Computed values

We ran DFT (LDA) on HfZr2CN2 (C2/m) (+1% biaxial strain in the (001) plane) and found that its D(E) averaged from about 0.4 eV below to about 0.4 eV above EF is 0.279 states/eV per atom.
We ran DFT (PBE) on Sn2Sb2Te5 (P-1) and found that its D(E) averaged from about 0.4 eV below to about 0.4 eV above EF is 0.268 states/eV per atom.
We ran DFT (PBE) on In3Cu5O4 (Pm) (at 4 GPa) and found that its D(E) averaged from about 0.4 eV below to about 0.4 eV above EF is 0.180 states/eV per atom.
When RuCo2NiSi8 (R3m) (at 7.5 GPa) is calculated with DFT (PBEsol), the D(E) averaged from about 0.4 eV below to about 0.4 eV above EF is 0.298 states/eV per atom.
We ran DFT (PBE) on WVO4 (P2_1/c) (+0.8% biaxial strain in the (010) plane) and found that its D(E) averaged from about 0.4 eV below to about 0.4 eV above EF is 0.544 states/eV per atom, its spin polarisation near the Fermi level is 31.58 %, its largest local spin magnetic moment μ_spin is 1.876 Bohr magnetons, its strain energy is 0.747 meV per atom and its ⟨σ∥⟩ (tension positive) is 1.712 GPa.
We ran PBE+D3(BJ) on Mo3NbS8 (P-6m2) (remark: doubtful) and found that its D(E) averaged from about 0.4 eV below to about 0.4 eV above EF is 0.188 states/eV per atom.
When MoReS2Te2 (Pm) (at 4 GPa) is calculated with r2SCAN+rVV10 (remark: doubtful: the average over energy may be far from the value at the Fermi level itself, and can even change the other way), the D(E) averaged from about 0.4 eV below to about 0.4 eV above EF is 0.202 states/eV per atom.
Experimentally, PtMn (P4/mmm) has an ordered moment of 4.3 μB (for Mn, neutron diffraction). We ran DFT (r2SCAN) on CuAu-I-type PtMn and found that its D(E) averaged from about 0.4 eV below to about 0.4 eV above EF is 0.357 states/eV per atom and its largest local spin magnetic moment μ_spin is 3.995 Bohr magnetons.
When W3ReS2Se6 (Pm) (+1.5% biaxial strain in the (001) plane) is calculated with r2SCAN+rVV10, the D(E) averaged from about 0.4 eV below to about 0.4 eV above EF is 0.210 states/eV per atom.
When Ta2W2Ge3Si5 (Pm) (+1.2% uniaxial strain along [001]) is calculated with DFT (PBEsol), the D(E) averaged from about 0.4 eV below to about 0.4 eV above EF is 0.261 states/eV per atom, the strain energy is 2.683 meV per atom and the uniaxial stress (+ tensile, − compressive) is 4.923 GPa.
When AlVC2 (P3m1) (+2% uniaxial strain along [0001]) is calculated with DFT (PBEsol) (remark: doubtful: the average over energy may be far from the value at the Fermi level itself, and can even change the other way), the D(E) averaged from about 0.4 eV below to about 0.4 eV above EF is 0.353 states/eV per atom and the spin polarisation near the Fermi level is 7.32 %.
We ran DFT (LDA) on Sc7YN8 (Cmmm) and found that its D(E) averaged from about 0.4 eV below to about 0.4 eV above EF is 0.045 states/eV per atom.